DFT results

GW (G₀W₀@PBEsol) run on zinc-blende ZnSe [F-43m] finished: theoretical smallest direct gap = 2.311 eV [experiment: band gap = 2.7 eV (zincblende, 298 K)]
GW (G₀W₀@PBEsol) run on LiC [Immm, no. 71], -2.25% biaxial strain parallel to (100), zero out-of-plane strain finished: theoretical smallest direct gap = 5.526 eV